First-principles data

Task: estimate the PBEsol result for monoclinic calcium magnesium gallium nitride CaMg2Ga2N4 [Cm] (lattice parameters set to CaMg2Al2N4 values) (remark: without LO-TO splitting).
Answer: highest phonon wavenumber at q = 0 (without LO–TO splitting) 773 1/cm

Task: estimate the r²SCAN result for orthorhombic intermetallic MgHfZnGa [Pmmm] (+2.25% (010) biaxial strain).
Answer: lowest zone-center optical phonon frequency (negative if imaginary) 112.6 1/cm

Task: estimate the HSE06 result for CdTi4SnC2 [P-6m2] (remark: doubtful: it includes the strain energy of another functional's geometry).
Answer: heat of formation -0.75 eV/atom

Q: What does MACE-MPA-0 (machine-learned potential) give for orthorhombic intermetallic Mn2CoRu3Sn2 [Fmmm]?
A: The transverse acoustic velocity vT in polycrystalline form is 3.053 km/s and the Debye temperature derived from elastic moduli is 412.0 K.